Calculated properties

According to r2SCAN meta-GGA, the (100) surface of TiGeO4 (I-4m2) has a surface energy per unit area of 0.85 J/m2.